Calculated properties

Ti2AlC MAX phase (P63/mmc), r2SCAN structure by DFT (PBEsol) → mean Fermi velocity 4.91 ×10⁵ m/s
fcc elemental rhodium, r2SCAN structure by hybrid DFT (HSE06) → mean Fermi velocity 8.63 ×10⁵ m/s
Pt5Al3 (Pbam, #55), r2SCAN structure, axes c < a < b by hybrid DFT (HSE06) → mean Fermi velocity 6.81 ×10⁵ m/s
Nb3Al2N (P4132), r2SCAN structure by r²SCAN+SOC → mean Fermi velocity 2.59 ×10⁵ m/s
perovskite CaNiH3, r2SCAN structure by LAK → mean Fermi velocity 7.20 ×10⁵ m/s
tetragonal Ni12P5, r2SCAN structure by LAK → mean Fermi velocity 3.01 ×10⁵ m/s
B2 PdAl (Pm-3m, #221), r2SCAN structure by r²SCAN+SOC → mean Fermi velocity 11.3 ×10⁵ m/s
CaCdPb (P-62m, #189), r2SCAN structure by DFT (PBEsol) → mean Fermi velocity 5.88 ×10⁵ m/s
Ti2Be17 (R-3m), r2SCAN structure by LAK → mean Fermi velocity 5.63 ×10⁵ m/s
Sr2Cu2O5 (Pbam, #55), r2SCAN structure, axes c < a < b by DFT (r2SCAN) (remark: it has a gap, or nearly one, in some functional, so may be no metal) → mean Fermi velocity 2.50 ×10⁵ m/s
ZrPdSb (Pnma, #62), r2SCAN structure, axes b < a < c by DFT (r2SCAN) → mean Fermi velocity 3.56 ×10⁵ m/s
ZrGe2 (zirconium digermanide) (Cmcm, #63), r2SCAN structure, axes c < a < b by LAK → mean Fermi velocity 6.59 ×10⁵ m/s
LaRuGe3 (I4mm, #107), r2SCAN structure by DFT (r2SCAN) → mean Fermi velocity 5.91 ×10⁵ m/s
RhZn13 (C2/m, #12), r2SCAN structure, axes c < b < a by DFT (PBEsol) → mean Fermi velocity 9.71 ×10⁵ m/s
YNiSn (Pnma, #62), r2SCAN structure, axes b < a < c by LAK → mean Fermi velocity 4.56 ×10⁵ m/s
BaIrP (P213, #198), r2SCAN structure by hybrid DFT (HSE06) → mean Fermi velocity 5.23 ×10⁵ m/s
Rb2LaNb2O7 (Cmcm, #63), r2SCAN structure, axes c < b < a by r²SCAN+SOC → mean Fermi velocity 5.67 ×10⁵ m/s
inverse perovskite Ti3InC, r2SCAN structure by hybrid DFT (HSE06) → mean Fermi velocity 3.68 ×10⁵ m/s
TaPd (P4/nmm, #129), r2SCAN structure by hybrid DFT (HSE06) → mean Fermi velocity 7.12 ×10⁵ m/s
Nb4B3C2 (Cmcm, #63), r2SCAN structure, axes c < a < b by DFT (PBEsol) → mean Fermi velocity 5.57 ×10⁵ m/s
LaNiIn (P-62m, #189), r2SCAN structure by hybrid DFT (HSE06) → mean Fermi velocity 4.19 ×10⁵ m/s
PtPb3Bi (P42/mnm, #136), r2SCAN structure by DFT (r2SCAN) (remark: without dispersion, so weakly bound layers or chains may lie too far apart) → mean Fermi velocity 6.71 ×10⁵ m/s
SrPdIn (Pnma, #62), r2SCAN structure, axes b < a < c by LAK → mean Fermi velocity 5.85 ×10⁵ m/s
SrPtGe3 (I4mm, #107), r2SCAN structure by DFT (r2SCAN) → mean Fermi velocity 8.26 ×10⁵ m/s